Relaxed structures from a DFT study of a Ga vacancy near the interface of HfO2 on GaN(0001)

They can include metastable forms and reference structures, such as a clean host or a free molecule. Learned potentials proposed many of the starting structures, and made any amorphous part.

A periodic cell (Ga149H8Hf72N150O146, charge -3), relaxed in HSE06:
525
Lattice="11.037 11.47 0 -11.92 11.47 0 0.3635 -0.1144 23.3649" pbc="T T T"
N -2.457 2.698 0.046
N -6.146 14.897 0.01
N 0.642 1.736 0.111
N -10.489 10.291 0.116
N -5.161 11.902 0.123
N 6.314 11.958 0.073
N 5.363 14.917 0.07
N 2.16 15.491 0.137
N -1.659 19.362 0.102
N -6.598 6.45 0.212
N -1.243 7.924 0.172
N -4.474 8.68 0.235
N 7.039 8.678 0.245
N -7.332 9.386 0.236
N 4.185 9.413 0.242
N 0.977 10.33 0.173
N -2.928 14.071 0.17
N -0.919 16.216 0.213
N 1.394 18.51 0.244
N -3.453 5.701 0.295
N 4.908 6.463 0.305
N 9.368 11.001 0.315
N 0.158 13.177 0.292
N -3.894 17.145 0.331
N -2.128 10.97 0.387
N -8.25 12.51 0.355
N 3.243 12.506 0.381
N 1.847 7.235 0.487
Ga -0.646 3.099 0.717
Ga 4.356 4.649 0.699
Ga 3.959 16.089 0.748
Ga 0.097 19.935 0.715
Ga -3.073 20.599 0.72
Ga -3.886 3.847 0.753
Ga -1.587 6.129 0.823
Ga 0.54 8.527 0.82
Ga -2.656 9.126 0.786
Ga 5.881 10.113 0.826
Ga 2.803 10.642 0.784
Ga -8.693 10.664 0.771
Ga 8.094 12.406 0.752
Ga -6.508 13.14 0.817
Ga -4.361 15.292 0.751
Ga -2.078 17.614 0.85
Ga 2.289 2.358 0.891
Ga -5.633 10.119 0.87
Ga -11.777 11.523 0.932
Ga -3.414 12.338 0.864
Ga 4.978 13.152 0.856
Ga -1.174 14.426 0.922
Ga 0.83 16.734 0.873
Ga -4.822 6.904 0.976
Ga 6.673 6.92 0.997
Ga -7.939 7.652 0.966
Ga 3.555 7.692 1.013
Ga -0.315 11.483 1.019
Ga 1.839 13.722 0.966
N -0.767 3.095 2.71
N -3.884 3.861 2.737
N 4.467 4.609 2.716
N 8.057 12.3 2.727
N 4.021 16.085 2.748
N 0.079 19.91 2.725
N -3.008 20.664 2.732
N -1.676 6.133 2.771
N 0.491 8.482 2.808
N -2.598 9.178 2.775
N -5.654 10.009 2.819
N 5.853 10.037 2.803
N -8.742 10.713 2.76
N 2.742 10.719 2.788
N -11.826 11.499 2.839
N -3.441 12.263 2.813
N -6.524 13.05 2.774
N 4.96 13.061 2.796
N -9.618 13.797 2.814
N -4.337 15.317 2.755
N 0.931 16.818 2.822
N -2.122 17.612 2.809
N -4.797 6.896 2.878
N 6.701 6.906 2.903
N -7.895 7.665 2.876
N 3.621 7.7 2.928
N -0.366 11.477 2.925
N 1.855 13.777 2.892
N -1.236 14.523 2.872
N 1.397 5.373 2.965
Ga 0.527 1.838 3.418
Ga -2.527 2.603 3.367
Ga 2.703 4.146 3.41
Ga -0.318 4.87 3.405
Ga -3.426 5.624 3.426
Ga -6.571 6.374 3.449
Ga 4.908 6.373 3.435
Ga 1.803 7.137 3.378
Ga -1.247 7.925 3.414
Ga -4.345 8.705 3.44
Ga 7.153 8.722 3.413
Ga -7.422 9.469 3.425
Ga 4.088 9.485 3.44
Ga -10.498 10.201 3.406
Ga 9.34 10.977 3.379
Ga -5.211 11.784 3.436
Ga 6.305 11.798 3.411
Ga -8.297 12.507 3.383
Ga 3.199 12.489 3.426
Ga -3.022 14.048 3.438
Ga -6.119 14.844 3.383
Ga 5.386 14.846 3.394
Ga 2.282 15.572 3.447
Ga -3.887 17.089 3.439
Ga 1.354 18.62 3.424
Ga -1.689 19.411 3.392
Ga 0.993 10.202 3.473
Ga -2.149 10.948 3.45
Ga 0.08 13.264 3.504
Ga -0.829 16.319 3.458
N -2.556 2.565 5.346
N 9.343 10.967 5.345
N -8.307 12.487 5.342
N -6.098 14.804 5.349
N 0.509 1.805 5.37
N 2.743 4.079 5.4
N -0.399 4.847 5.403
N -3.456 5.625 5.382
N -6.557 6.384 5.395
N 4.93 6.381 5.393
N 1.829 7.177 5.405
N -1.264 7.912 5.386
N -4.344 8.68 5.394
N 7.149 8.691 5.378
N -7.427 9.437 5.377
N 4.071 9.461 5.397
N -10.521 10.196 5.367
N 0.966 10.21 5.426
N -2.143 10.955 5.403
N -5.215 11.736 5.381
N 6.284 11.753 5.363
N 3.183 12.496 5.378
N 0.07 13.268 5.442
N -3.013 14.025 5.402
N 5.384 14.813 5.353
N 2.281 15.569 5.401
N -0.819 16.323 5.415
N -3.892 17.088 5.396
N 1.376 18.614 5.385
N -1.696 19.389 5.364
Ga 1.392 5.371 5.949
Ga 0.068 0.014 5.974
Ga 2.289 2.301 5.969
Ga -0.804 3.08 6.027
Ga -3.88 3.834 5.987
Ga 4.493 4.6 5.996
Ga -1.688 6.128 6.027
Ga -4.785 6.896 6.017
Ga 6.691 6.905 6.002
Ga -7.89 7.658 6.003
Ga 3.594 7.666 5.991
Ga 0.505 8.414 6.027
Ga -2.58 9.174 6.042
Ga 8.905 9.194 6.013
Ga -5.667 9.951 6.013
Ga 5.831 9.965 6.006
Ga -8.754 10.71 5.986
Ga 2.739 10.712 6.02
Ga -0.376 11.471 6.026
Ga -3.455 12.235 6.025
Ga 8.042 12.25 5.993
Ga -6.545 13.013 5.965
Ga 4.954 13.014 5.974
Ga 1.853 13.766 6
Ga -4.34 15.304 6.004
Ga 4.057 16.07 6.003
Ga 0.944 16.834 6.028
Ga -2.136 17.611 6.024
Ga 0.056 19.891 6.015
Ga -1.255 14.543 6.052
N 2.28 2.275 7.918
N -3.883 3.817 7.944
N 4.502 4.589 7.94
N -8.761 10.69 7.933
N 11.098 11.475 7.933
N -6.536 12.979 7.907
N 4.952 12.986 7.915
N 1.847 13.754 7.942
N 4.061 16.057 7.944
N -0.804 3.061 8.004
N 1.382 5.349 7.958
N -1.704 6.121 7.992
N -4.795 6.89 7.979
N 6.686 6.898 7.969
N 3.591 7.651 7.964
N 0.481 8.407 7.993
N -2.588 9.174 7.999
N 8.9 9.182 7.974
N -5.675 9.928 7.96
N 5.814 9.94 7.956
N 2.725 10.702 7.965
N -0.383 11.474 7.976
N -3.455 12.21 7.978
N 8.032 12.218 7.953
N -1.248 14.536 8.024
N -4.33 15.287 7.956
N 0.94 16.82 7.99
N -2.143 17.595 7.985
N 3.141 19.112 7.963
N 0.045 19.872 7.973
Ga 2.728 4.063 8.512
Ga -8.302 12.483 8.527
Ga -6.11 14.758 8.529
Ga 5.382 14.759 8.541
Ga 2.295 15.534 8.54
Ga 0.499 21.672 8.55
Ga 0.535 1.767 8.586
Ga -0.375 4.863 8.627
Ga -3.469 5.607 8.597
Ga 4.91 6.377 8.583
Ga 1.824 7.132 8.58
Ga -4.352 8.678 8.644
Ga 7.134 8.684 8.625
Ga -7.436 9.425 8.592
Ga 4.053 9.427 8.594
Ga 0.947 10.198 8.571
Ga -2.127 10.945 8.649
Ga 9.357 10.953 8.626
Ga -5.232 11.703 8.589
Ga 6.26 11.71 8.588
Ga 3.19 12.489 8.552
Ga 0.097 13.24 8.603
Ga -3.029 13.989 8.588
Ga 8.459 13.992 8.581
Ga -0.831 16.337 8.647
Ga -3.918 17.084 8.587
Ga 4.47 17.843 8.594
Ga 1.378 18.611 8.601
Ga -1.726 19.373 8.645
Ga -1.282 7.896 8.655
N 2.762 4.026 10.449
N -8.283 12.468 10.447
N -6.104 14.724 10.448
N -3.499 5.588 10.547
N 4.875 6.362 10.547
N -7.454 9.415 10.544
N 4.031 9.422 10.547
N 0.941 10.199 10.504
N -5.228 11.674 10.533
N 6.258 11.683 10.532
N 3.205 12.487 10.475
N 8.45 13.956 10.547
N 5.383 14.725 10.466
N 2.325 15.512 10.467
N -3.948 17.062 10.536
N 0.49 21.666 10.481
N 0.559 1.765 10.557
N -0.379 4.858 10.648
N 1.796 7.115 10.565
N -1.299 7.881 10.614
N -4.368 8.682 10.595
N 7.116 8.687 10.576
N -2.106 10.94 10.61
N 9.374 10.943 10.588
N 0.125 13.24 10.571
N -3.031 13.951 10.555
N 4.436 17.832 10.554
N 1.349 18.59 10.575
N -1.741 19.354 10.602
N -0.83 16.333 10.654
Ga -4.375 15.254 11.048
Ga 2.366 2.262 11.106
Ga -0.808 3.029 11.072
Ga 4.516 4.531 11.087
Ga 1.472 5.273 11.1
Ga -4.813 6.895 11.146
Ga 6.659 6.905 11.13
Ga 0.471 8.442 11.105
Ga -8.78 10.714 11.077
Ga 2.712 10.722 11.089
Ga 1.928 13.748 11.124
Ga -1.252 14.5 11.071
Ga 7.116 15.251 11.072
Ga 4.086 16.003 11.1
Ga 1.019 16.749 11.105
Ga 0.02 19.921 11.11
Ga 3.556 7.657 11.177
Ga -0.34 11.448 11.242
Ga 11.136 11.447 11.235
Ga -3.489 12.138 11.177
Ga 8 12.145 11.173
Ga -6.537 12.967 11.152
Ga 4.955 12.966 11.188
Ga 3.115 19.125 11.183
Ga -1.777 6.122 11.319
Ga -2.602 9.162 11.346
Ga 8.874 9.17 11.332
Ga -5.717 9.942 11.271
Ga 5.771 9.945 11.258
Ga -2.235 17.6 11.318
O -0.901 2.762 12.914
O 2.075 5.235 12.894
H -2.63 9.25 12.9
H 8.846 9.262 12.886
O -8.981 10.953 12.866
O 2.521 10.995 12.878
O -6.594 12.738 12.943
O -1.329 14.231 12.908
O -4.398 15.13 12.91
O 7.092 15.129 12.939
O -7.124 15.671 12.896
O 4.353 15.674 12.918
O 1.592 16.706 12.907
O -5.077 6.866 12.978
O 6.398 6.912 12.963
O 0.613 8.578 12.973
O 4.916 12.716 12.985
O -9.42 13.787 12.988
O 2.036 13.888 13.005
O 0.164 20.061 12.977
O -2.219 6.219 13.101
O 3.357 7.86 13.052
O -5.856 9.907 13.127
O 5.631 9.914 13.113
O -11.59 11.507 13.096
O -0.101 11.515 13.107
O -3.64 12.053 13.097
O 7.85 12.058 13.086
O -2.697 17.715 13.087
O 2.928 19.299 13.057
Hf 1.505 6.973 13.861
Hf -3.109 13.909 13.9
Hf 8.378 13.889 13.942
Hf 1.045 18.463 13.868
Hf 0.67 1.884 13.967
Hf 0.246 13.356 13.966
Hf -5.496 16.569 14.034
Hf -5.061 5.072 14.066
Hf -8.033 12.259 14.147
Hf -6.371 8.008 14.173
Hf 5.1 8.021 14.166
Hf 3.502 12.208 14.227
Hf 3.356 4.282 14.314
Hf 1.228 10.137 14.312
Hf -10.269 10.151 14.346
Hf 2.862 15.741 14.283
O 4.685 6.02 14.554
Hf -4.615 11.022 14.633
Hf 6.819 11.049 14.61
O 4.255 17.475 14.599
O -0.042 5.904 14.661
O -0.524 17.427 14.679
O -4.658 8.943 14.94
Hf -2.02 6.108 15.037
O 6.745 8.991 15.011
O -2.913 15.538 15.043
Hf -2.538 17.65 15.042
O 1.504 3.394 15.079
O -2.462 4.031 15.112
O -10.087 12.235 15.147
O 1.471 12.263 15.128
O -8.433 10.445 15.198
O 3.04 10.38 15.208
O 1.021 14.833 15.179
O -1.046 1.699 15.314
O -1.463 13.258 15.313
O 2.395 5.822 15.364
O 1.426 8.224 15.427
O -7.989 13.941 15.442
O 3.53 13.96 15.427
O 1.949 17.288 15.365
O 1.036 19.707 15.424
O -6.362 11.825 15.486
O 7.279 13.121 15.506
O -4.151 13.167 15.527
O -4.032 6.243 15.567
O 5.11 11.784 15.579
O -5.949 15.497 15.647
O -4.54 17.702 15.562
O 5.596 15.495 15.736
O -0.134 10.162 15.771
O -0.636 21.538 15.786
O -2.957 10.658 15.859
O 8.422 10.681 15.93
O 4.265 8.287 16.067
O -7.202 8.352 16.065
Hf 0.712 4.832 16.317
O -1.796 7.847 16.279
Hf 0.208 16.352 16.311
O -2.309 19.375 16.266
Hf -3.682 8.753 16.643
Hf -1.26 11.615 16.63
Hf -5.991 13.675 16.6
Hf 7.737 8.825 16.72
Hf 10.228 11.547 16.667
Hf 5.59 13.616 16.692
O -1.381 5.133 16.899
Hf 2.972 7.018 16.927
Hf -7.32 10.393 16.883
Hf -2.631 14.587 16.894
O -1.981 16.732 16.875
Hf 2.524 18.533 16.909
Hf -2.078 3.095 16.988
Hf 3.972 10.164 17.027
Hf 2.079 13.629 16.985
O -5.278 10.114 17.084
Hf -9.496 13.579 17.065
O 4.553 5.721 17.242
Hf 0.091 8.584 17.179
O 6.013 10.007 17.247
O 4.142 17.195 17.243
Hf -0.454 19.968 17.203
O 0.056 3.224 17.314
O 2.381 4.296 17.403
Hf -4.884 5.394 17.351
O 0.702 6.54 17.437
O 1.925 15.711 17.36
Hf -5.426 16.871 17.406
O 0.369 18.021 17.37
O 0.387 12.673 17.507
O -4.465 14.947 17.546
O 0.845 0.906 17.584
O 7.083 14.905 17.592
O -0.622 15.049 17.625
O 3.07 11.949 17.748
O -8.309 12.043 17.703
O -4.779 7.462 17.829
O 2.127 8.851 17.807
O 1.628 20.292 17.807
O 6.822 7.396 17.895
O 9.332 12.819 18.038
O -2.142 12.896 17.997
O -7.389 14.402 18.016
O -0.92 10.184 18.092
O 4.017 14.28 18.052
O -5.818 12.304 18.21
O -1.424 21.545 18.18
O 5.67 12.346 18.381
O -3.387 9.467 18.64
O -3.051 5.976 18.724
O 8.038 9.514 18.7
Hf -1.112 5.85 18.8
Hf 3.325 16.145 18.803
O 3.015 6.657 18.906
O -7.075 9.76 18.852
Hf -1.6 17.023 18.888
O -3.527 17.225 18.928
Hf 3.637 4.688 18.984
O 4.253 9.672 19.029
O 2.601 18.097 18.988
Hf 0.058 2.148 19.111
O -0.689 7.821 19.119
Hf -5.164 10.554 19.13
O -1.188 19.014 19.083
O 2.128 2.533 19.193
Hf 6.199 10.433 19.234
Hf -0.4 13.644 19.18
O 5.411 16.352 19.232
O -1.329 3.778 19.338
O -6.214 16.534 19.343
O 1.786 14.167 19.369
Hf 3.909 12.692 19.554
Hf -7.331 12.993 19.58
Hf -3.897 7.567 19.704
Hf -8.6 8.696 19.664
O -1.792 15.124 19.705
Hf -4.268 18.934 19.796
Hf -1.825 10.281 19.876
Hf 9.542 10.385 19.934
Hf 2.769 8.381 19.951
O -0.508 11.879 20.191
O -5.524 13.913 20.202
O -0.162 0.506 20.319
O -9.457 10.275 20.299
O -3.448 11.491 20.391
O 6.309 8.828 20.529
O -5.177 8.969 20.514
O 2.044 10.143 20.509
O 7.861 11.544 20.464
O 2.275 4.894 20.721
O -6.105 11.641 20.738
O 5.082 13.979 20.684
O -7.66 14.852 20.651
O -2.538 8.506 20.831
O 5.202 11.536 20.761
O -2.912 20.005 20.828
O -1.364 5.842 20.923
O 0.965 16.426 20.905
O 0.941 19.175 20.936
O 3.503 16.113 20.966
O 0.251 2.948 21.094
Hf -5.639 15.71 21.095
Hf 5.699 15.858 21.134
O -1.774 17.307 21.091
O -4.697 6.441 21.236
O 1.216 7.34 21.199
O -7.476 7.742 21.154
O -8.904 12.585 21.157
O 2.486 12.697 21.246
O 7.503 14.842 21.175
O 3.941 7.582 21.28
O -0.201 14.141 21.29
O -5.07 17.818 21.322
Hf -1.062 19.223 21.254
O -0.926 21.256 21.298
Hf 2.322 2.997 21.419
Hf -0.694 7.78 21.395
O -0.517 9.788 21.388
Hf -1.473 3.886 21.494
Hf -10.512 11.227 21.516
Hf -4.557 12.71 21.469
Hf 6.63 12.759 21.455
Hf 1.718 14.649 21.474
O -3.783 14.97 21.468
Hf 0.977 11.237 21.57
Hf 2.204 17.781 21.606
Hf -1.789 15.373 21.733
Hf 5.604 7.919 22.166
Hf -5.769 8.051 22.166
Hf 1.738 5.706 22.581
H -3.183 5.798 22.666
H -1.673 10.842 22.74
H 9.824 10.866 22.67
H -7.948 12.417 22.698
H 3.52 12.445 22.727
H -3.66 17.233 22.703
N -0.137 4.761 23.192
N 2.987 3.923 23.28
